{"compound": "orthorhombic Ca2CdAsSb", "space_group": "Cmc2_1", "system": "Bi_Cd center, 1 out of 6", "method": "hybrid DFT (HSE06)", "calculated widest DOS gap near the Fermi level EF [eV]": 0.601, "calculated E_gap (HOMO-LUMO) [eV]": 0.000}